DFT results

According to GAM, MgLa2SiO6 in #148 has a hole mass (harmonic mean over directions) of 1.790 m_e, a shear modulus (Hill average) of 55.61 GPa, a Young's modulus (Hill average) of 148.7 GPa, an elastic constant C11 of 236.8 GPa, an elastic constant C12 of 136.3 GPa and an elastic constant C13 of 77.92 GPa.

According to r2SCAN+rVV10, Cs2NiCl5 in #123 has a hole mass (harmonic mean over directions) of 0.937 m_e and a largest spin moment on one atom of 0.802 μB.

According to GAM, N in #2 (+1.5% [010] uniaxial strain) (remark: doubtful) has a hole mass (harmonic mean over directions) of 5.079 m_e.

At the r2SCAN+D4+SOC level, C6H6N2O2Te in #2 (0.5 GPa) shows a hole mass (harmonic mean over directions) of 2.051 m_e.